First-principles data

Crystal  Symmetry  Case  Functional  Density of states within about 0.2 eV of the Fermi level [states/eV per atom]
CuLaSbO  P4/nmm, #129  (100) surface plane, 8.2 Å thick layer  PBE+D3(BJ)  0.381